Computed values

Mg2SiO4 [Fd-3m] | AM05 | lowest zone-center optical phonon frequency (negative if imaginary) 200.3 1/cm | orientationally averaged electronic relative permittivity εr,∞ 3.039 | zero-frequency electronic refractive index (directional average) 1.743 | birefringence Δn (ne − no) 0.000; vs expt.: Mg2SiO4 (forsterite, Pnma): refractive index = 1.63 (at 589 nm, anisotropic crystal), size of the birefringence = 0.035 (at 589 nm, gamma minus alpha)
Al2ZnGeN4 [I-4] | HSE06 | lowest zone-center optical phonon frequency (negative if imaginary) 205.4 1/cm